{"compound": "initially clean AlN(10-10) after adsorption of 8.6 F atoms per nm²", "system": "0.93 nm² surface cell", "method": "r2SCAN+rVV10", "remark": "a rebuilt layer, which a real surface needn't reach; from a provisional projection", "mean ICOHP for F-Al pairs where the added F binds to 2 Al [eV]": -4.95, "mean F-Al bond order (ICOBI) for added F bonded to 2 Al": 0.37}